Simulation summary

MACE-MPA-0 (machine-learned potential) gives a B dopant on a C site (B_C) (site 2 of 2) in monoclinic GeC₃O₈ (C2) (substituted fraction x = 1/6) a substitution energy E_sub of -3.5 eV.